DFT results

| formula | space group | functional | result |
|---|---|---|---|
| Sn3AgAu | C2 | GGA-PBEsol | calculated E_gap 0.00 eV |
| ZnAgTi2 | P4/mmm | MACE-MPA-0 (machine-learned potential) | wavenumber of the lowest-lying optical phonon at the Brillouin zone centre (negative if imaginary) 95.14 cm-1 |